DFT results

the gas-phase dissociative electron attachment e⁻ + S3 → S2⁻ + S, parent molecule: trisulfur | r²SCAN-D4//ωB97X-D3(BJ) (remark: not checked against measurements) | 0 K thermochemical threshold energy: 1.15 eV
gas-phase dissociative electron attachment e⁻ + isoprene → CH3C(CH2)CHCH + H⁻, parent molecule: 2-methyl-1,3-butadiene | CCSD(T)//ωB97X-D3(BJ) (remark: not checked against measurements) | 0 K thermochemical threshold energy: 4.01 eV
the gas-phase ion-pair formation e⁻ + CH3I → CH2I⁺ + H⁻ + e⁻ | ωB97M-V//ωB97X-D3(BJ) (remark: not checked against measurements) | 0 K thermochemical threshold energy: 11.88 eV
gas-phase dissociative electron attachment e⁻ + Cu(NMe2) → Cu + NMe2⁻ | r²SCAN-D4//ωB97X-D3(BJ) (remark: not checked against measurements) | 0 K thermochemical threshold energy: 1.50 eV